Simulation summary

ordered ZnSe0.5S0.5 (P-4m2); AM05; excess enthalpy over a mechanical mixture of F-43m ZnSe and F-43m ZnS 10.29 meV atom⁻¹
ordered ZnSe0.25S0.75 (P-43m); DFT (PBE); excess enthalpy over a mechanical mixture of F-43m ZnSe and F-43m ZnS 7.911 meV atom⁻¹
ordered ZnSe0.75S0.25 (P-43m); HSE06 hybrid DFT (remark: doubtful: it includes the strain energy of another functional's geometry); excess enthalpy over a mechanical mixture of F-43m ZnSe and F-43m ZnS 6.280 meV atom⁻¹